monoclinic HfO2 [P21/c], Sr on Hf's site next to interstitial H, charge 0, spin 1/2, about C1 symmetry, nucleus: Hf with 7 O at 2.02 to 2.44 Å, 2.03 Å from the atom with the most spin by PBEsol on HSE06 geometries (remark: this charge is never the stable one) → net spin within the atom's Voronoi cell -0.010 electrons
gaseous IF6, name: iodine hexafluoride by binary-encounter-Bethe (BEB) theory on Hartree-Fock orbitals with an ωB97M-V threshold (remark: this method missed its lab check; its ionization threshold is unsure) → maximum total electron-impact ionization cross section 8.53 Å²
S_Si in TiSi(210) (Si/Ti-terminated, site depth 0.7 Å), a > c > b by BEEF-vdW on rescaled rev-vdW-DF2 geometries (remark: the same calculation in rev-vdW-DF2 missed its lab check on pure metals) → S_Si defect formation energy with chemical potentials from gas-phase H<sub>2</sub>S minus H<sub>2</sub> for S and the elemental solid for Si -0.36 eV, impurity segregation energy, E(this site) − E(same site type 5.0 Å deep) -0.75 eV
gaseous TeH(hmds), name: (bis(trimethylsilyl)amido)hydridotellurium by ωB97M-V without VV10//ωB97X-D3(BJ) → μ<sub>tot</sub> 0.29 D